Calculated properties

Mg$_2$Ni (space group Fddd, no. 70) was studied in r2SCAN, where its real part of the dielectric function at 633 nm equals -2.4 and its imaginary relative permittivity (2nk) at 633 nm equals 17.